| crystal | symmetry | method | remark | magnetic moment [μB per atom] |
|---|---|---|---|---|
| LuOI | R-3m, no. 166 | r²SCAN+rVV10 | - | 0.00 |
| CaCu2O3 | Pmmn, no. 59 | rev-vdW-DF2 | - | 0.00 |
| La2CBr2 | P-3m1, no. 164 | r²SCAN+rVV10 | - | 0.00 |
| TiNb2Mo | F-43m, no. 216 | r²SCAN | the magnetic order is undecided | 0.00 |